DFT results

Calculations on rhombohedral Ag$_{3}$BrSe$_{3}$Te (space group R3m, rhombohedral) with PBEsol (remark: without LO-TO splitting) yield a highest Γ-point phonon frequency of 227 cm-1. With r2SCAN+D3(BJ), we obtain for trigonal NbSe$_{8}$Sn$_{2}$Ti (space group P3m1, trigonal) (in the TiSn$_{2}$NbS$_{8}$ lattice) an average nearest-neighbor distance of 2.592 Å and an avg. NN distance at the Se site (3 neighbors) of 2.592 Å. With HSE06, we obtain for orthorhombic AgCo$_{2}$Cu (space group Pmma, orthorhombic) a computed electronic band gap of 0.0 eV. Calculations on monoclinic CdHg$_{2}$S$_{4}$Zn (space group C2, monoclinic) with MN15 (remark: doubtful: it includes the strain energy of another functional's geometry) yield an energy relative to the I$\bar{4}$2m ordering of -0.648 meV per atom. With HLE17, we obtain for C4Br4S3 (space group P-1) (remark: doubtful) a directionally averaged hole effective mass (harmonic mean) of 3.999 m₀. Calculations on triclinic C$_{16}$H$_{14}$IN$_{3}$S$_{2}$ (space group P1, triclinic) with rVV10 yield a V/N of 11 A^3/atom. With PET-OMat-S (machine-learned potential), we obtain for tetragonal AgAl$_{5}$Co$_{4}$ (space group P4/mmm, tetragonal) an enthalpy of formation of -0.5 eV per atom. With HISS, we obtain for Pb2In2S3Po2 (space group P-3m1) a computed electronic band gap of 0.4 eV. Calculations on trigonal Ge$_{2}$Pt$_{2}$Zn (space group P$\bar{3}$m1, trigonal) with PBEsol (remark: without LO-TO splitting) yield a highest Γ-point phonon frequency of 207 cm-1. Calculations on tetragonal HfTi$_{4}$W$_{5}$ (space group P4/mmm, tetragonal) with SevenNet-0 (machine-learned potential) yield a lowest Γ-point phonon frequency excluding acoustic modes (imaginary reported as negative) of 39.38 cm-1. Calculations on MnCoGe (space group Pnma) with SOGGA yield a computed electronic band gap of 0.0 eV. Calculations on orthorhombic SSe$_{4}$Sr$_{5}$ (space group Immm, orthorhombic) (in the Ba$_{5}$SSe$_{4}$ lattice) with HSE06 yield a computed E$_{g}$^dir of 3.216 eV.